Computed values

According to GGA-PBE, Ba2 Ce4 Rh11 (R-3m) (without spin polarization) has a density of 9.29 g/cm³, a cohesive energy of 5.47 eV/atom and a states at Fermi level of 1.26 per eV per atom.
According to r²SCAN, Cd1 O4 Rb2 Si1 (I-4) has a density of 4.59 g/cm³, an energy above competing phases of 12 meV/atom and a cohesive energy of 4.51 eV/atom.
According to GGA-PBE, Nb1 Os1 (Pm-3m) has a density of 14.52 g/cm³, a cohesive energy of 7.81 eV/atom and a states at Fermi level of 1.14 per eV per atom.
According to GGA-PBEsol, Al1 Zn4 (P-3m1) has a density of 6.61 g/cm³ and a states at Fermi level of 0.23 per eV per atom.
At the r²SCAN level, Ni2 P2 Pr1 (I4/mmm) shows a density of 7.08 g/cm³, an energy above competing phases of 2 meV/atom and a states at Fermi level of 0.34 per eV per atom.
According to r2SCAN+rVV10, Al1 Ba1 Po5 Sc1 Sr1 (Cmc21) has a density of 6.96 g/cm³, an energy above competing phases of 19 meV/atom and a cohesive energy of 3.90 eV/atom.
At the GGA-PBE level, As1 La1 Rh1 (I41md) shows a density of 7.88 g/cm³, an energy above competing phases of -51 meV/atom, a cohesive energy of 5.45 eV/atom and a states at Fermi level of 0.54 per eV per atom.
At the r²SCAN level, Cl6 Cu2 Zr1 (C2) shows a density of 3.32 g/cm³, an energy above competing phases of 27 meV/atom and a cohesive energy of 3.76 eV/atom.
According to r²SCAN, RhIr3Al4 (I4/mmm) has a density of 12.23 g/cm³, an energy above competing phases of 2 meV/atom, a cohesive energy of 6.22 eV/atom and a states at Fermi level of 0.27 per eV per atom.
According to r²SCAN, Al8 Cu4 Sm1 (I4/mmm) has a density of 5.25 g/cm³, an energy above competing phases of -8 meV/atom and a states at Fermi level of 0.24 per eV per atom.
At the r2SCAN+rVV10 level, I4 Tl2 Zn1 (P21/m) shows a density of 6.04 g/cm³, an energy above competing phases of 5 meV/atom and a cohesive energy of 2.45 eV/atom.
According to GGA-PBE, L12 ThRh3 has a density of 12.78 g/cm³, an energy above competing phases of -62 meV/atom, a cohesive energy of 6.57 eV/atom and a states at Fermi level of 0.85 per eV per atom.
According to r2SCAN+rVV10, Li1 Lu2 Os1 (Fm-3m) (without spin polarization) has a density of 11.99 g/cm³, a cohesive energy of 5.13 eV/atom and a states at Fermi level of 0.606 per eV per atom.
At the r²SCAN level, Bi1 F4 Rb1 (P21/m) shows a density of 6.36 g/cm³, an energy above competing phases of 23 meV/atom and a cohesive energy of 3.84 eV/atom. In experiments on Bi1 F4 Rb1 (Fm-3m), the density is 6.3 g/cm³.
According to r²SCAN, Ba1 N1 Ni1 (Pnma) has a density of 5.72 g/cm³, an energy above competing phases of -20 meV/atom, a cohesive energy of 4.39 eV/atom and a states at Fermi level of 0.10 per eV per atom.
At the r²SCAN level, indium sesquitelluride (Cc) shows a density of 5.46 g/cm³, an energy above competing phases of -6 meV/atom and a cohesive energy of 2.78 eV/atom. Experimentally, In2Te3 (F-43m) has a density of 5.8 g/cm³ and a cohesive energy of 2.72 eV per atom (heats of formation).